r2SCAN gives the (1 1 2) face of CuNb3Ru2Sn3 (Imm2) (remark: may be polar) an E_surf of 1.95 J/m2.
r2SCAN+rVV10 gives the (1 1 0) face of F5H4K (I4_1/a) an E_surf of 0.23 J/m2.
r2SCAN predicts that the (110) surface of HfPd2 (I4/mmm) has an E_surf of 1.61 J/m2.
r2SCAN gives the (1 1 1) face of As2BaPt2 (P4/mmm) an E_surf of 0.44 J/m2.
PBE gives the (10-11) face of AsAuCa (P6_3/mmc) an E_surf of 0.59 J/m2.
PBE predicts that the (1 0 0) face of SiTh3 (Pm-3m) has an E_surf of 0.98 J/m2.
PBE predicts that the (10-10) face of NbRh3 (P6_3/mmc) has an E_surf of 2.31 J/m2.
r2SCAN+rVV10 predicts that the (0 0 1) face of Bi2F3N (C2) has an E_surf of 0.24 J/m2.